crystal; symmetry; method; magnetic moment [μ_B/atom]
Bi4GeS7; P-3m1; r2SCAN+rVV10; 0.00
Y5Cu2; C2/c; r2SCAN; 0.00